First-principles data

amorphous indium gallium oxide with an atomic In:Ga ratio of 2:1, O atom (bonded to 4 In; 2.81 Å from the defect) at an O vacancy (charge +2; the missing O was bonded to 4 In; nearest metals In at 1.8 Å, In at 2.3 Å, In at 2.5 Å, In at 2.8 Å and Ga at 3.5 Å) by HSE06 on r2SCAN geometries (remark: such values missed their lab check; a learned potential made the glass; includes a lasting rearrangement of the glass) → electric quadrupole coupling constant C_Q of the O-17 nucleus 4.35 MHz
O-deficient, N-doped monoclinic Hf0.5Zr0.5O2 (P21/c), 3.12% of anion sites holding N and 1.56% of O sites empty for charge neutrality, clamped to the polar phase's (001) plane at -2% biaxial strain, in its own lowest orientation, one quasi-random Hf16Zr16O61N2 cell by LDA (remark: not checked against measurements) → ΔE relative to the polar Pca2_1 film -38.8 meV per formula unit